DFT results

| crystal | space group | method | net moment [μB per atom] |
|---|---|---|---|
| SeBr4 | I-42m | r2SCAN+D4 | 0.00 |
| Au3Cd5 | I4/mcm | r²SCAN | 0.00 |
| germanium(II) fluoride | P212121 | r2SCAN+rVV10 | 0.00 |
| MgZr2CF4 | P-3m1 | r2SCAN+rVV10 | 0.00 |
| strontium tungsten oxide | P4/nbm | HSE | 0.00 |
| SrBC3N3 | R-3c | r²SCAN | 0.00 |
| NbNBr2 | P4bm | r2SCAN+rVV10 | 0.00 |
| Zr4RuPt | I422 | DFT-LDA | 0.00 |
| LiPbGaF6 | P-31c | r²SCAN | 0.00 |
| Ba2HfS4 | I4/mmm | r²SCAN | 0.00 |
| ThBeGa2Si | I4mm | r²SCAN | 0.00 |
| Cu2MoTe4 | I-42m | rev-vdW-DF2 | 0.00 |
| Hg2Pb | P6222 | r²SCAN | 0.00 |
| RbScSe2 | R-3m | r²SCAN | 0.00 |
| SrMo2N2 | R-3m | GGA-PBEsol | 0.00 |
| MgAl2GeAs4 | I-4 | r2SCAN+rVV10 | 0.00 |